Computed values

gaseous La(OH)(OEt)2 (name: diethoxo(hydroxo)lanthanum) was studied in CCSD(T)//ωB97X-D3(BJ) (remark: not checked against measurements), where its ionisation energy (vertical) equals 9.28 eV, its adiabatic ionisation energy equals 8.34 eV, its vertical EA equals 0.36 eV, its AEA equals 0.45 eV and its VDE (anion) equals 0.58 eV.